Crystal & Symmetry & Case & Theory & Result \\
\hline
Zn$_6$SSe$_5$ & #25 & neutral Vac$_{Se}$ defect (site 1 of 3), 24-atom supercell, elemental reference states & SevenNet-0 (machine-learned potential) & formation energy 3.6 eV \\
Ge$_2$BiSb$_3$Te$_8$ & #6 & - & optB88-vdW & average electron effective mass 0.10 m_0 \\